tetragonal LuCuHfS4 (lutetium copper hafnium sulfide) (P4122, #91), neutral S vacancy defect / DFT-r2SCAN / change of the net moment by a vacancy 0.00 μB
hexagonal HgWSe2 (mercury tungsten selenide) (P63/mmc, #194) / r²SCAN+rVV10 / bulk modulus 44 GPa
monoclinic ScMg2CaSrLiN4 (P21/m, #11) / DFT-HSE06 / calculated band gap 3.39 eV
Hf2CuBi2 (I4/mmm) / r²SCAN+rVV10 (remark: the magnetic order is undecided) / largest atomic moment 0.18 μB / magnetisation 0.00 T / size of the spin polarisation at Fermi level 0.00 % / lead of parallel spins over the best other order -1 meV per magnetic atom
orthorhombic NaW2O9As (P212121, #19), N substituting for O / the study of a defect (r²SCAN, along one configuration coordinate) / defect's Huang-Rhys factor 25.3
cubic Cu4Pd12S7 (copper palladium sulfide) (I-43m, #217) / DFT-r2SCAN / energy above competing phases 7 meV/atom / states at Fermi level 0.29 per eV per atom
orthorhombic Ti-Ru-Al compound TiRu4Al5 (Cmmm, #65) / DFT-r2SCAN / formation energy -0.82 eV/atom
orthorhombic Al3AsP2 (Cmc21, #36) / r²SCAN+rVV10 / density 2.85 g/cm³ / energy above competing phases 7 meV/atom / cohesive energy 4.25 eV/atom
monoclinic Sn16Al31SbTe16 (P2, #3) / HSEsol / net magnetic moment 0.00 μB/atom
ScAlO3 perovskite (Pnma) / SCAN / net magnetic moment 0.00 μB/atom
Si37C35 (P3m1) / DD-r²SCANH / calculated band gap 2.84 eV
orthorhombic Ga7Zn4O4N7HF (Pmn21, #31) / HSE06+D3 / volume 11.0 Å³/atom
monoclinic Ac4Mg7Ge6 (actinium magnesium germanide) (C2/m, #12), (20-1) facet / DFT-r2SCAN / surface energy 0.82 J/m2
perovskite-type rubidium tantalate / DFT-r2SCAN / density 7.96 g/cm³ / energy above competing phases 24 meV/atom / cohesive energy 6.28 eV/atom
Sn2GeO6 (Pbcn) / DFT-r2SCAN / shear modulus 104 GPa / Young's modulus 270 GPa
orthorhombic InBa2Sb2F (P212121, #19) / r²SCAN+rVV10 / calculated band gap 1.28 eV
Na2Er2Hg3 (I4/mmm) / r²SCAN+rVV10 (remark: 4f moments left out) / net magnetic moment 0.00 μB/atom
orthorhombic LiDyO2 (lithium dysprosium oxide) (Pnma, #62) / r²SCAN+rVV10 / density-of-states mass of the electrons 1.33 mₑ / density-of-states mass of the holes 7.93 mₑ / electrons' least distance to the next band, among the states near their edge 0.00 eV / electron mass in the lightest direction 0.54 mₑ / electron mass in the heaviest direction 2.95 mₑ / distance from the electrons' edge to the other spin's 0.00 eV
Ni3GaN (Pm-3m) / DFT-HSE06 / calculated band gap 0.00 eV
(100) defect chalcopyrite zinc indium selenide surface / r²SCAN+rVV10 / surface energy 0.62 J/m2
orthorhombic BaSrGe3 (barium strontium germanide) (Cmcm, #63), (010) facet / RPBE / adsorption energy of H by RPBE 0.19 eV
rhombohedral Sr2AlSi (strontium aluminum silicide) (R3m, #160) / r²SCAN+rVV10 / formation energy -0.35 eV/atom
orthorhombic Ga2Cu2Ca2Ba2O6SeS (Pmma, #51) / DFT-r2SCAN / bulk modulus 100 GPa
monoclinic NiS2O7 (P21, #4) / r²SCAN+U / bulk modulus 42 GPa